{"compound": "InAuGeSe4", "space_group": "I-4", "method": "WC", "cell volume per atom [Å^3/atom]": 25.7}
{"compound": "CoGaF6", "space_group": "R-3", "method": "DFT (r2SCAN)", "cell volume per atom [Å^3/atom]": 11.6}
{"compound": "NiCo", "space_group": "R-3m", "method": "MS1", "cell volume per atom [Å^3/atom]": 10.5}
{"compound": "cesium sodium scandium chloride double perovskite", "system": "-2% biaxial strain in the (001) plane", "method": "DFT-PBEsol", "cell volume per atom [Å^3/atom]": 27.4}
{"compound": "Al4Ni8Ti2ScZr", "space_group": "I4/mmm", "method": "DFT-PBEsol", "cell volume per atom [Å^3/atom]": 13.0}
{"compound": "Pt16BiSb", "space_group": "C2/m", "method": "DFT-PBEsol", "cell volume per atom [Å^3/atom]": 15.8}
{"compound": "CrCs2Br6", "space_group": "Fm-3m", "system": "+1% uniaxial strain along [110]", "method": "PET-OMat-S (machine-learned potential)", "cell volume per atom [Å^3/atom]": 36.8}
{"compound": "lanthanum yttrium oxide (LaYO3)", "space_group": "P-6m2", "system": "-1.6% biaxial strain in the (0001) plane", "method": "hybrid DFT (HSE06)", "cell volume per atom [Å^3/atom]": 19.9}